Computed values

A 2D form of Hf2PSeSCl was studied in GGA-PBEsol, where its alloy formation energy referenced to the corresponding Hf2PS2Cl and Hf2PSe2Cl sheets equals -0.931 meV atom⁻¹.